First-principles data

We ran HSE06-D3(BJ)//r2SCAN+rVV10 on the reaction Mo(NMe2)3* + H2 → MoH(NMe2)2* + HNMe2 on AlN(0001), with NH2 on three in four of the top Al atoms and NH3 on the rest, carrying the product of N-H* + Mo(NMe2)4 → N-Mo(NMe2)3* + HNMe2 (simulation cell cross-section 1.00 nm²) (remark: not checked against measurements; the polar slab has an unscreened field; the precursor's own reaction is doubtful; the reference surface relaxed to a lower form) and found that its transition-state energy relative to the adsorbed state is 1.20 eV, its ETS relative to the separated reactants is 1.10 eV and its energy of the separated products relative to the separated reactants is -0.13 eV.
When the reaction O-H* + Hf(MeCp)2Me2 → O-Hf(MeCp)2Me* + CH4 (Hf(MeCp)2Me2 = dimethylbis(methylcyclopentadienyl)hafnium) on TiN(111) ending in a complete oxygen layer at the would-be nitrogen sites, with every third O atom bonded to H (simulation cell cross-section 1.62 nm²) is calculated with RPBE//r2SCAN+rVV10 (remark: r2SCAN+rVV10 missed its lab check on barriers; a higher saddle may lie on the way), the transition-state energy relative to the adsorbed state is 0.87 eV and the ETS relative to the separated reactants is 1.09 eV.
We ran rev-vdW-DF2//r2SCAN+rVV10 on the reaction Ru(C5H5)Et(CO)2* + H2 → RuH(C5H5)(CO)2* + C2H6 on amorphous Si3N4 with 4.3 NH2 and 4.3 NH per nm², carrying the product of RuCpEt(CO)2 → RuC9H10O2* (with new covalent bonds) (simulation cell cross-section 1.16 nm²) (remark: not checked against measurements; a higher saddle may lie on the way; an approximate top, which may be no true saddle; its edge-sharing tetrahedra may be unusually reactive; one patch of a glass that a learned potential made; the adsorbed and transition states count from slightly different forms of the surface; the reference surface relaxed to a lower form; the slab has a lower form) and found that its transition-state energy relative to the adsorbed state is 1.88 eV.
When the reaction Hf(NMe2)4 → C8H23HfN4* + H* (by C-H scission, on the surface's metal atoms; Hf(NMe2)4 = tetrakis(dimethylamido)hafnium) on clean distorted cubic-phase TaN(100) (simulation cell cross-section 1.54 nm²) is calculated with rev-vdW-DF2//r2SCAN+rVV10 (remark: r2SCAN+rVV10 missed its lab check on barriers; a structure isn't fully relaxed; includes a rearrangement of the surface; its electronic state is in doubt; the ideal slab's distortion is peculiar to this cell), the transition-state energy relative to the adsorbed state is 0.56 eV.
When the reaction C8H20NSi* → CH2* + C7H18NSi* at a full inhibitor layer of butyl(dimethylamino)dimethylsilane (bound by SiMe2(nBu)(NMe2) → SiC8H20N* + ½ H2; 1.9 per nm²) on bare Ru(0001) surface (simulation cell cross-section 1.57 nm²) is calculated with RPBE//r2SCAN+rVV10 (remark: r2SCAN+rVV10 missed its lab check on layers' densities and losses), the activation energy is 0.55 eV.
We ran HSE06-D3(BJ)//r2SCAN+rVV10 on the reaction O-H* + RuCp2 → O-Ru(C5H5)* + CpH (RuCp2 = bis(cyclopentadienyl)ruthenium) on (101) face of α-cristobalite (SiO2) bearing 4.9 single silanol groups per square nanometer (simulation cell cross-section 1.63 nm²) (remark: r2SCAN+rVV10 missed its lab check on barriers) and found that its transition-state energy relative to the adsorbed state is 2.08 eV and its ETS relative to the separated reactants is 1.19 eV.
When the reaction Ru(chd)(CO)2* + H2 → Ru(chd)(CO)(H2)* + CO on a-Ta2O5 (4.7 OH nm⁻²) bearing Ru(chd)(CO)2* from Ru(chd)(CO)3 → Ru(chd)(CO)2* + CO (simulation cell cross-section 1.27 nm²) is calculated with rev-vdW-DF2//r2SCAN+rVV10 (remark: not checked against measurements; one patch of a glass that a learned potential made; the ligand could probably leave far faster unaided; the precursor's own reaction is doubtful; the slab has a lower form), the transition-state energy relative to the adsorbed state is 1.73 eV and the ETS relative to the separated reactants is 1.65 eV.
When the reaction MoOF3* + H2 → MoHOF2* + HF on O-MoOF3*-bearing amorphous HfO2 surface with 6.7 OH per nm², made by O-H* + MoOF4 → O-MoOF3* + HF (simulation cell cross-section 1.19 nm²) is calculated with HSE06-D3(BJ)//r2SCAN+rVV10 (remark: not checked against measurements; an unconfirmed saddle; one patch of a glass that a learned potential made; the precursor's own reaction is doubtful), the transition-state energy relative to the adsorbed state is 0.97 eV and the ETS relative to the separated reactants is 0.86 eV.
We ran RPBE//r2SCAN+rVV10 on the reaction MoF6 → MoF5* + F* on bare Ir(111) surface (simulation cell cross-section 1.02 nm²) (remark: r2SCAN+rVV10 missed its lab check on barriers; a higher saddle may lie on the way; the adsorbed molecule has a nearly broken bond; the saddle may be that of another motion) and found that its transition-state energy relative to the adsorbed state is 0.17 eV.
When the reaction Ru(tmm)(CO)3 → Ru(tmm)(CO)2* + CO (Ru(tmm)(CO)3 = tricarbonyl(trimethylenemethane)ruthenium) on (NH2 + H)/Si(100)-(2×1) (1 NH2 and 1 H per dimer, all NH2 on the same side of the row) (simulation cell cross-section 1.18 nm²) is calculated with rev-vdW-DF2//r2SCAN+rVV10 (remark: r2SCAN+rVV10 missed its lab check on barriers), the transition-state energy relative to the adsorbed state is 1.68 eV and the ETS relative to the separated reactants is 1.21 eV.
We ran r2SCAN+rVV10 on the reaction Ge-H* + MoO2Cl2 → Ge-Cl* + MoHO2Cl on Ge(100)-(2×1), with one H on each dimer atom (1.28 nm² cell) (remark: this method missed its lab check on barriers) and found that its transition-state energy relative to the adsorbed state is 0.89 eV and its ETS relative to the separated reactants is 0.41 eV.
When the reaction Mo(NMe2)3* + H2 → MoH(NMe2)2* + HNMe2 on disordered RuO2 layer on Ru(0001), with 3.8 OH per nm² (a model of ruthenium's native oxide), carrying the product of O-H* + Mo(NMe2)4 → O-Mo(NMe2)3* + HNMe2 (simulation cell cross-section 1.57 nm²) is calculated with optB88-vdW//r2SCAN+rVV10 (remark: not checked against measurements; its electronic state is in doubt; one patch of a glass that a learned potential made; the precursor's own reaction is doubtful), the transition-state energy relative to the adsorbed state is 2.17 eV, the ETS relative to the separated reactants is 1.94 eV, the E(adsorbed products) − E(separated reactants) is 0.25 eV, the energy of the separated products relative to the separated reactants is 1.21 eV and the reaction energy for desorption of the gaseous product is 0.96 eV.